{"compound": "(100) ordered In0.5Ga0.5P surface", "space_group": "Pmn21, no. 31", "system": "film 6.0 angstroms in thickness", "method": "HSE06@PBE", "electron affinity χ [eV]": 4.2}